Simulation summary

Task: estimate the r²SCAN result for the (10-11) surface plane of ilmenite-type ZnTiO3 (16.7 Å thick film).
Answer: electron affinity 3.72 eV

Q: What does HSE12 give for the (11-20) surface of CdHg3Se2Te2 (space group R3m) (4.5 Å film)?
A: The electron affinity is 3.53 eV.